Simulation summary

| formula | space group | system | theory | remark | result |
|---|---|---|---|---|---|
| In3P2Sb | P3m1 | neutral P interstitial, 48-atom cell | HSE06 | doubtful | net spin magnetization integrated over the cell 0.500 μ_B; largest local spin magnetic moment μ_spin 0.110 μ_B |
| (110)-oriented cubic HfPdAgAl surface | F-43m, no. 216 | 6.8-Å-thick slab | r²SCAN | doubtful | average DOS within approximately ±0.2 eV of the Fermi level 0.682 states/eV per atom |
| (11-20)-oriented rhombohedral Ru₂RhCoAl₄ surface | R3m, no. 160 | 10.4-Å-thick slab | r²SCAN-L | doubtful: it includes the strain energy of another functional's geometry | E_surf 2.24 J/m² |
| trigonal Pt₂Al₃ | P-3m1, no. 164 | Bi substituting for Pt, 1 in every 12 substituted | HSE06 | - | average DOS within approximately ±0.4 eV of the Fermi level 0.196 states/eV per atom |
| orthorhombic In₃Ga₂AlSb₆ | Pmm2, no. 25 | Sn substituting for Sb (site 5 of 6), 1 in every 12 substituted | PBEsol | - | computed gap between the highest occupied and lowest unoccupied levels 0.000 eV |
| triclinic Ba₂AgCu | P-1, no. 2 | neutral C interstitial, 32-atom supercell | vdW-DF2 | - | average DOS within approximately ±0.4 eV of the Fermi level 0.735 states/eV per atom |
| CaMg5Pt6 | Cmmm | - | r²SCAN | - | average DOS within approximately ±0.4 eV of the Fermi level 0.226 states/eV per atom |
| La2Au7Al3 | P2/m | Si substituting for Al (next to 2 Al and 6 Au), 1 in 6 | PET-MAD-S 1.6 (machine-learned potential) | - | substitution energy 0.75 eV |
| K₂CuO₂ | - | thin (110)-oriented layer, slab thickness of about 11 Å, indexed in the ordered cell, Cu atoms nearest the surface replaced with Ni | PBEsol | - | average nearest-neighbor distance ⟨d_NN⟩ 2.106 Å; out-of-plane distance between the outermost atoms 8.206 Å; distance from a substituent to the closest unsubstituted atom of the slab 1.684 Å |
| rhombohedral MgCo₄Ga₃ | R-3m, no. 166 | In substituting for Ga (8-fold site), 1 in every 12 substituted | MACE-MPA-0 (machine-learned potential) | - | substitution energy 1.27 eV |
| Ba2PtSi | Amm2 | Zn substituting for Si, 1 in 8 | HSE12s | - | average DOS within approximately ±0.4 eV of the Fermi level 0.534 states/eV per atom |
| monoclinic LaNi₂GeN | C2/c, no. 15 | - | GAM | - | average DOS within approximately ±0.4 eV of the Fermi level 0.672 states/eV per atom |
| GdBiO3 | Cm | neutral O vacancy (site 2 of 4), 30-atom cell | r²SCAN | - | net spin magnetization integrated over the cell 42 μ_B; largest local spin magnetic moment μ_spin 6.908 μ_B |
| monoclinic K₂CrOF₅ | C2/c, no. 15 | neutral He interstitial, relative to the pure elements, supercell of 36 atoms | r²SCAN | - | E_f 0.35 eV |
| (010)-oriented monoclinic SnGeSeTe surface | Cc, no. 9 | 4.2-Å-thick slab | HSE06 | - | computed E_g^dir 1.333 eV |
| (100)-oriented tetragonal MnPt₇Ge₂ surface | I4/mmm, no. 139 | 5.9-Å-thick slab | HSE06 | - | total magnetic moment per atom 0.49 Bohr magnetons per atom |